First-principles data

Q: What does optB86b-vdW on r2SCAN geometries give for Ta migration by the vacancy mechanism in CuAl2 in I4/mcm (on Al's site, paired with a vacancy of Al) (remark: the same calculation in r2SCAN missed its lab check)?
A: The activation energy of diffusion at a fixed vacancy concentration is 0.72 eV.

Q: What does B2GP-PLYP-D3(BJ)//ωB97X-D3(BJ) give for the gas-phase dissociative electron attachment e⁻ + GeF4(NCMe) → GeF3(NCMe) + F⁻ (NCMe: acetonitrile) (remark: not checked against measurements)?
A: The 0 K thermochemical threshold energy is 1.92 eV.

Q: What does transition-state theory on ωB97M-V//PBE0-D3(BJ) give for the gas-phase reaction Mo(O)HCl2 → MoOCl + HCl (remark: not checked against measurements; the saddle lies below the separated products; unsure, as CCSD(T) disagrees; the products need a change of spin)?
A: The lg(k∞/s⁻¹) at T = 200 °C is -9.3, the lg(k∞/s⁻¹) at T = 300 °C is -5.2 and the lg(k∞/s⁻¹) at T = 400 °C is -2.4.

Q: What does r2SCAN+rVV10 give for the reaction AlMe3 → AlMe2* + Me* (AlMe3 = trimethylaluminium) at a full inhibitor layer of bis(dimethylamino)dimethylsilane (bound by SiMe2(NMe2)2 + H* → SiC4H12N* + C2H7N; 1.8 per nm²), less one molecule per cell, on amorphous Al2O3 with 7.2×10¹⁴ OH/cm² (1.11 nm² cell) (remark: not checked against measurements; one patch of a glass that a learned potential made; the slab has a lower form)?
A: The ETS relative to the separated reactants is -1.48 eV, the ΔE‡ (from the adsorbed state) is 0.33 eV, the change in transition-state energy on inhibition, inhibited minus uninhibited, most favourable site on each surface is -0.19 eV and the final-state energy with products adsorbed, relative to reactants at infinite separation is -1.93 eV.